First-principles data

r2SCAN-D4//ωB97X-D3(BJ) run on SnH2F + F channel of gas-phase SnH2F2 dissociation (remark: not checked against measurements) finished: bond cleavage energy at 0 K = 4.99 eV
r2SCAN+SOC + Boltzmann transport with a constant mean free path run on LaMg2Ni (Cmcm), r2SCAN cell and atomic positions, with b > c > a (remark: not checked against measurements) finished: transverse orbital magnetoresistance Δρ/ρ at Bλ = 100 T nm (averaged over three axes) = 3.4 %, transverse orbital magnetoresistance Δρ/ρ at Bλ = 1000 T nm (averaged over three axes) = 95 %, orbital contribution to the longitudinal magnetoresistance at Bλ = 100 T nm, averaged over x, y and z = 1.6 %, orbital contribution to the longitudinal magnetoresistance at Bλ = 1000 T nm, averaged over x, y and z = 30 %
PBE0-D3(BJ)/SMD//B3LYP-D4 run on aqueous cleavage of the Si-O bond of SiF2-O in the ring SiF2O(SiH2O) (a cluster model of strained SiO2) by water, microsolvated by 3 additional waters, in pure water, associative channel (remark: this method missed its lab check; in ωB97M-V/SMD it lies below a neighboring minimum, so is no barrier from that side) finished: G_rel of the 2nd TS (H transfer, 25 °C, reference: reactants at infinite separation) = -41.5 kJ mol⁻¹, G(TS3, Si-O breaking + H transfer) − G(separated reactants) at 25 °C = -47.9 kJ mol⁻¹
PBEsol run on nickel monosilicide (Pnma), antisite mixing between the sublattices, chemical long-range order 0.50 on a scale from 0 for random to 1 for ordered (remark: the lattice partly rebuilt itself on relaxing; a cell changed shape, which a film might not allow) finished: typical Ni–Ni nearest-neighbor distance = 2.48 Å, typical dNN(Ni→Si) = 2.26 Å, typical Si–Si nearest-neighbor distance = 2.50 Å
RPBE run on LuCd2 (P6/mmm) (remark: the lattice has imaginary phonons at 295 K in one or more functionals) finished: a = 5.0102 Å, c-axis lattice parameter = 3.4183 Å
r2SCAN+rVV10 run on 4-layer stack of InSe in AbbA BccB CaaC AbbA stacking, sites labeled bottom to top, uppercase for anions and lowercase for cations finished: lattice constant set equal to that of the freestanding monolayer = 4.005 Å
HSE06 run on wurtzite gallium(III) nitride (P63mc), interstitial Ni atom, charge +2, spin 1, about C3v symmetry, nucleus: Ga with 4 N at 1.84 to 2.06 Å and 1 Ni at 2.29 Å, 2.29 Å from the atom with the most spin, mean of 3 alike (remark: the isotropic part lacks core polarization) finished: A_iso(⁶⁹Ga) = -18.7 MHz, axial hyperfine coupling constant b of ⁶⁹Ga (with A∥ = a + 2b) = 0.68 MHz
HSE06 (partly with r2SCAN force constants) + T-matrix run on carbon (Fd-3m), substitutional Na impurity, charge-neutral, N↑ − N↓ = 3 (remark: not checked against measurements; leaves out scattering by the defect's spin or reorientation; from a small supercell, whose images affect the defect strongly; rough, as an atom is too loosely held to be harmonic) finished: phonon frequency at the scattering resonance = 2.4 THz
r2SCAN+rVV10 run on TiC(001)/P4mm-KNbO3(001)/TiC(001) capacitor under short-circuit boundary conditions, 16 cation planes thick, ending in NbO2 below and KO above, rock-salt TiC strained to fit the film, abrupt single-domain model, polarized toward the top interface (remark: not checked against measurements; the electrode is strained by up to 8.1%; carriers spilled into the film in r2SCAN+rVV10, so barriers and fields reflect a pinned band edge, not the interface) finished: out-of-plane polarization at the film center normalized to the bulk value = 71 %
r2SCAN+rVV10 run on clean (111) facet of Pt, reaction MoCl5 → MoCl5* (between the inhibitors) at a full inhibitor layer of trimethoxy(propyl)silane (bound by Si(nPr)(OMe)3 → SiC6H15O3* + ½ H2; 1.8 per nm²), 1.67 nm² of surface per supercell (remark: not checked against measurements; the inhibitors move aside, over an unknown barrier) finished: final-state energy with products adsorbed, relative to reactants at infinite separation = -1.88 eV
r2SCAN run on wurtzite ZnO (P63mc), As on Zn's site, in its lowest form at each charge (remark: not checked against measurements) finished: defect relaxation volume in charge state +1 at EF = E_VBM = 7.6 Å3, defect relaxation volume in charge state +1 at EF = E_CBM = 9.2 Å3, dE_f/dε_∥ ((001) biaxial strain, tension positive, charge state +1, EF = E_VBM) = -8 meV/%, strain coefficient of the formation energy for uniaxial stress along [100], tension positive, charge state q = +1, EF = VBM = -2 meV/%
HSE06-D3//r2SCAN+rVV10 run on GeH4 precursor or reactant on an unpassivated monoclinic ZrO2(-111) surface, adsorbed without dissociation, 0.75/nm² (remark: not checked against measurements) finished: binding energy to the surface (negative if bound) = -0.54 eV
HSE06 on r2SCAN geometries run on amorphous InGaZnO4, In atom (neighbours O at 2.04, 2.18, 2.18 and 2.22 Å; nearest metal Zn at 2.83 Å; 2.55 Å from the defect) at an O vacancy holding one H (charge 0; as H on metal; the missing O was bonded to 1 In and 3 Zn; nearest metals Zn at 1.7 Å, Zn at 1.9 Å, Zn at 2.6 Å, In at 2.7 Å and Ga at 3.2 Å) (remark: a learned potential made the glass; this form is never the stable one in HSE06) finished: s-orbital spin population in the atom's PAW sphere = 0.056 electrons, np↑ − np↓ within the atomic PAW sphere = 0.051 electrons, d-orbital spin population in the atom's PAW sphere = 0.020 electrons
one-shot HSE06 on r2SCAN+rVV10 orbitals and geometries run on vacuum-separated HfO2 (001) slab containing 4 cation planes and constructed from the non-centrosymmetric orthorhombic structure (space group Pca2_1), polar axis ∥ c, adsorbate-free, P+ and P− faces refer to the as-cut slab (remark: not checked against measurements) finished: parent bulk phase energy with the monoclinic (P21/c) bulk set to zero = 71.9 meV per cation
HSE06 on r2SCAN+rVV10 geometries run on titanium-doped HfO2 in the polar Pca2_1 phase, Ti on 6.25% of cation sites, film orientation (001), -3% biaxial strain, single quasi-random Hf30Ti2O64 supercell, lowest unconstrained path located for switching 32 formula units (remark: not checked against measurements; the path passes a structure below both polar states) finished: polarization switching barrier = 29.3 meV per formula unit
r2SCAN with HSE06 band edges run on rock-salt magnesia, vanadium dopant on a Mg site (remark: this method missed its lab check) finished: highest stable charge state = 3 e, lowest stable net charge = 0.00 e
r2SCAN run on tantalum metal (Im-3m), uniaxial strain εzz, z ⊥ (100), εxx = εyy = εxy = 0 (remark: past the first instability in r2SCAN) finished: ΔV/V0 at 21% tensile strain = 21.0 %, ΔV/V0 at 24% tensile strain = 24.0 %, ΔV/V0 at 27% tensile strain = 27.0 %, ΔV/V0 at 30% tensile strain = 30.0 %, ΔV/V0 at 33% tensile strain = 33.0 %, ΔV/V0 at 36% tensile strain = 36.0 %
r2SCAN on r2SCAN+rVV10 geometries run on bare RuAl(110), reacted MgCp2 (split into C5H5Mg (on Al and Ru) and C5H5 (on Ru)), coverage 1.00 per nm² (remark: other products may be lower) finished: Φ (with adsorbate) = 4.33 eV
rev-vdW-DF2 run on atomic Cl adsorbed on Si-terminated Mo5Si3(110) (remark: this method missed its lab check on binding energies) finished: harmonic free energy of adsorption at 10 Pa and 200 °C = -2.88 eV, harmonic free energy of adsorption at 10 Pa and 300 °C = -2.67 eV, harmonic free energy of adsorption at 10 Pa and 400 °C = -2.46 eV
r2SCAN+rVV10 run on Ta3N5 (amorphous), reaction Ta-N + HF → Ta-F + H-N of one molecule with one Ta-N bond, at one 1.91 Å bond picked for a low product, with the attacked Ta bonded to 4 N, and the leaving N to 3 Ta at angles of 109° and 133° to the bond, in the product (remark: a learned potential made the glass; other bonds change too; the molecule splits at another bond first; the attacked bond doesn't fully break) finished: Bader charge on the attacked Ta atom = 2.54 e, q_Bader(leaving N) = -1.53 e, Bader charge on the F atom of the molecule = -0.78 e, QTAIM charge of the transferred H atom = 0.48 e
HSE06 run on hafnium zirconate (Pc), vacant Zr site, total magnetic moment 1 μB for q = -3 and 0 μB for q = -4, metastable configuration at q = -4 (remark: one charge is never the lowest (negative U); such energies were too low in their lab check) finished: vertical emission energy for recombination of a conduction band electron with the defect in charge state -3 = 2.09 eV, vertical electron photoionization energy of the defect in charge state -4 = 5.16 eV
a collision-limit estimate on ωB97M-V//PBE0-D3(BJ) run on gas-phase reaction Fe(CO)4(thf) → Fe(CO)4 + THF, thf: tetrahydrofuran (remark: not checked against measurements; unsure, as CCSD(T) disagrees; a ground state's spin is unsure; at the collision or kT/h limit) finished: common logarithm of an upper bound on the high-pressure-limit rate constant in s⁻¹ at 300 °C = 13.1, common logarithm of an upper bound on the high-pressure-limit rate constant in s⁻¹ at 400 °C = 13.1
ωB97M-V//ωB97X-D3(BJ) run on gas-phase dissociative ionization e⁻ + TaCl4(NHtBu) → TaCl3(NHtBu) + Cl⁺ + 2 e⁻ (remark: not checked against measurements) finished: thermochemical threshold Eth(0 K) = 16.63 eV
rev-vdW-DF2 run on dissociation of adsorbed MoI into adsorbed Mo and I on Mo(110) with 8.0 preadsorbed O atoms per nm², slab area 1.12 × 10⁻¹⁴ cm² per cell (remark: this method missed its lab check on clean surfaces' barriers; the layer rearranges into a higher form than its reference, and a lower one may exist; the barrier may be too high, as the path starts above the reactants' lowest state) finished: activation energy from the adsorbed reactant = 0.95 eV, reverse barrier referenced to the products adsorbed separately = 0.61 eV
B3LYP-D4/C-PCM run on the first intermediate in the aqueous cleavage of the Si-O bond of Si(OH)F2-OSiH3 (a cluster model of SiO2) by H3PO4, 3 further explicit waters, etchant at 1 mol/L, associative path; at this point: adduct finished: Si–O distance to the leaving group = 1.668 Å
r2SCAN+rVV10//rev-vdW-DF2 run on atomic phosphorus adsorbed as a layer on Si-terminated tetragonal MoSi2(112), slab area 1.24 × 10⁻¹⁴ cm² per cell (remark: not checked against measurements; the surface itself rearranges; lies above a mixture of thinner and denser layers in rev-vdW-DF2) finished: average formation energy per adsorbate with respect to PH3 and H2 gases, 9.7 adsorbates/nm² = -0.56 eV
r2SCAN+rVV10 run on TiN(111) with a complete O monolayer at the would-be N positions and 1/3 ML of H bound to O, O atom (in ClMoO2; bonded to Mo; accepting an H bond from O; one of 2 alike) of the adsorbed product of the step O-H* + MoO2Cl2 → O-MoO2Cl* + HCl, θ = 1.08 nm⁻² (remark: an idealized termination; the product may have lower forms) finished: bonded O–Mo distance = 1.70 Å, hydrogen-bond distance to the H of the donor O–H group = 1.86 Å, z − z(top heavy atom of the adsorbate-free surface) = 2.4 Å
PBEsol run on diffusion of a vacancy on the Al sublattice along the Σ3 [1-10] symmetric tilt GB with a (112) boundary plane in CsCl-type IrAl (remark: not checked against measurements) finished: ΔE_seg (reference: same defect in bulk IrAl, negative = segregation favored) = 0.35 eV
RPBE-D3//r2SCAN+rVV10 run on HCl/β-Si3N4(10-10) adsorption system, bare surface, adsorbed without dissociation, 0.76/nm² (remark: not checked against measurements; at best metastable, as a reacted form is lower in r2SCAN+rVV10) finished: binding energy to the surface (negative if bound) = -0.57 eV
r2SCAN run on diamond-cubic Si (Fd-3m) with 3.12% of its atoms replaced by Al (1.5×10²¹ cm⁻³), neutral dopants arranged periodically, fixed undoped r2SCAN cell, without spin-orbit interaction (remark: the same calculation in HSE06 missed its lab check) finished: optical effective mass of the undoped host at the same hole concentration in the rigid-band approximation = 0.393 m₀, rigid-band unscreened plasma energy of the pristine host at equal hole density = 2.33 eV
HSE06 run on a Ga dangling bond (backed by two Sb and one O) with added H near the interface of Al2O3 on Ga-terminated GaSb(001), 0.0 Å into the GaSb from interface 1, the upper cation-terminated (001) face of GaSb against Al2O3 (remark: one site in one model; a lower structure may be missing; not checked against measurements) finished: binding energy (positive if bound) relative to interstitial H 7.5 Å into the GaSb (Fermi level at the VBM of GaSb) = 1.28 eV, binding energy (positive if bound) relative to interstitial H 7.5 Å into the GaSb (Fermi level at mid-gap of GaSb) = 1.81 eV, binding energy (positive if bound) relative to interstitial H 7.5 Å into the GaSb (Fermi level at the CBM of GaSb) = 1.43 eV
ωB97M-V with measured sublimation enthalpies and rev-vdW-DF2's formation energy of the solid run on reaction TiCpCl3(g) + 2 SiH3CH3(g) → TiSi2(s) + 7/5 CpH(g) + 14/5 H2(g) + 3 HCl(g) (remark: this method missed its lab check) finished: reaction enthalpy at 298 K = 3.79 eV